Simulation summary

Formula, Space group, Method, Remark, Heat of formation [eV per atom], measured
cubic Lu₃Sb₅O₁₂, #217, MACE-MPA-0 (machine-learned potential), -, -2.42, -
orthorhombic Ca₆SiGeO₂, #44, GGA-PBE, -, -1.52, -
polar orthorhombic hafnia, #29, r²SCAN, doubtful: it includes the strain energy of another functional's geometry, -3.91, "HfO2 (monoclinic, P21/c): formation enthalpy -1145 kJ/mol"
tetragonal Sb₂TaOsO₈, #82, SevenNet-0 (machine-learned potential), -, -1.51, -
cubic ZrPtGe, #216, GGA-PBE, -, -0.98, -
hexagonal BaTl₂, #191, PET-OMat-S (machine-learned potential), -, -0.37, -
w-BN, P63mc, PET-OMat-S+D3(BJ) (machine-learned potential), -, -1.35, "formation enthalpy -262 kJ/mol (w-BN (wurtzitic), 298 K, derived from measured w-BN to h-BN transformation enthalpy, differential scanning calorimetry)"
orthorhombic BaSr₂Hf₃O₉, #65, MACE-MPA-0 (machine-learned potential), -, -3.52, -